DFT results

We ran HSE06 on interstitial F neighboring a substitutional Al impurity at the Si site (F_i–Al_Si) in 4H-silicon carbide (space group P6_3mc) (4H polytype, charge -1, spin 1/2, on the hexagonal site of Si, about C1 symmetry, nucleus: Si with 4 C at 1.83 to 1.89 Å, 1.83 Å from the atom with the most spin, mean of 2 alike) (remark: this charge is never the stable one) and found that its spin-up minus spin-down electron count in the atom's Voronoi cell is 0.011 electrons, its s contribution to the site's PAW-sphere spin magnetisation is -0.003 electrons, its PAW-sphere p spin population of the atom is -0.006 electrons and its d contribution to the site's PAW-sphere spin magnetisation is 0.013 electrons.
We ran DD-PBE0 on HSE06 geometries on a substitutional Nb impurity at the Hf site neighboring a substitutional C impurity at the O site (Nb_Hf–C_O) in monoclinic hafnium oxide (space group P2_1/c) (charge -2, spin 1/2, on the O site with 4 Hf at a mean 2.20 Å, about C1 symmetry, nucleus: Hf with 7 O at 2.05 to 2.27 Å, 3.43 Å from the atom with the most spin) and found that its spin-up minus spin-down electron count in the atom's Voronoi cell is 0.004 electrons.